- gaseous Pt(CO)3(CNMe)⁻, doublet, in loosely held pieces, anion of: tricarbonyl(methyl isocyanide)platinum: ωB97X-D3(BJ) shortest Pt-C distance 1.905 Å